DFT results

Ba₃LaBC₂₅F₅ [No. 143] / r2SCAN meta-GGA / cell volume per atom: 11.7 A^3/atom
Ti₅CuAl₃ [No. 193] / r2SCAN meta-GGA / highest magnetic moment on any atom: 0.34 μ_B / magnetisation μ0M: 0.00 T / unsigned degree of spin polarisation at EF: 0.00 % / energy of the lowest non-ferromagnetic order relative to the ferromagnetic state: -4 meV per magnetic atom
Y11CrW12O48 [P2/m] / r2SCAN+U / ρ: 7.19 g/cm^3 / energy above the convex hull of competing phases: 75 meV/atom
EuB₂O₄(110) slab [No. 15] / r2SCAN meta-GGA / surface formation energy: 0.55 J/m^2